DFT results

compound  space group  case  theory  result
AuAg  R-3m, no. 166  -  HSE06  density of states within about 0.2 eV of the Fermi energy 0.240 states/eV per atom; mean Fermi velocity ⟨v_F⟩ 15.54 10⁵ m/s; ΔE relative to I41/amd 25.03 meV per atom
Sr2TiMoO6  Fm-3m  -  LAK  density of states within about 0.2 eV of the Fermi energy 0.368 states/eV per atom
Nb2TiN3  Immm, no. 71  (100) biaxial strain, ε_∥ = +3%, ε_⊥ = 0  r2SCAN+D3(BJ)  density of states within about 0.2 eV of the Fermi energy 0.438 states/eV per atom; elastic strain energy 40.18 meV per atom; mean in-plane stress σ_∥ (positive = tensile) 19.54 GPa
PdAuSn6  R-3  -  AM05  density of states within about 0.2 eV of the Fermi energy 0.444 states/eV per atom